DFT results

GGA-PBEsol gives the (110) surface of PdZnAl in F-43m (8.3 Å film) a surface energy per unit area of 1.19 J m-2. PW91 predicts that ordered PbS0.5Se0.5 (11-20) in R-3m, #166 (slab thickness = 8.5 Å) (remark: doubtful: it includes the strain energy of another functional's geometry) has a surface energy per unit area of 0.25 J m-2.